{"compound": "MoCaSiO5", "space_group": "C2/c", "method": "PBEsol", "remark": "doubtful: the moment doesn't fit the electron count, so bands are partly filled on this k-mesh", "largest on-site spin moment [μB]": 0.934}